First-principles data

a-InGaZnO4 (low density, 5.53 g/cc), In atom (neighbours O at 2.04, 2.06, 2.07 and 2.12 Å; nearest metal Zn at 3.31 Å; 2.55 Å from the defect) at an O vacancy (charge +2; the missing O was bonded to 3 In and 1 Ga; nearest metals Ga at 2.1 Å, In at 2.4 Å, In at 2.4 Å, In at 2.6 Å and In at 3.1 Å) by r2SCAN ΔSCF (remark: not checked against measurements; a learned potential made the glass; without the cell's charged background, about 0.2 eV higher per unit of positive charge) → core-level In 3d binding-energy shift (relative to its element's mean in the defect-free film) 0.80 eV